Rb2PbMnCl6 (Fm-3m)
functional: HSE06
calculated least direct gap: 4.08 eV
calculated band gap with spin-orbit coupling: 3.54 eV

Fr2ErAgBr6 (Fm-3m)
functional: HSE06
remark: 4f levels left out
calculated least direct gap: 4.93 eV
calculated band gap with spin-orbit coupling: 4.36 eV
calculated least direct gap with spin-orbit coupling: 4.84 eV

Cs3RbMn2Cl8 (P-3m1)
functional: HSE06
calculated least direct gap: 5.31 eV

Bi4Se3S3 (Pmc21)
functional: HSE06
calculated least direct gap: 1.68 eV
calculated band gap with spin-orbit coupling: 1.11 eV
calculated least direct gap with spin-orbit coupling: 1.12 eV